Task: estimate the DFT (r2SCAN) result for Ta2O5 (ditantalum pentoxide) [C2/c, No. 15].
Answer: density 8.70 g cm⁻³, energy relative to competing phases -107 meV per atom and cohesive energy 7.39 eV atom⁻¹
Experimentally, Ta2O5 (phase not stated) has a density of 8.2 g/cm³ (given as specific gravity) and a cohesive energy of 7.16 eV per atom (atomization enthalpy at 298 K, from measured heats, thermochemical cycle).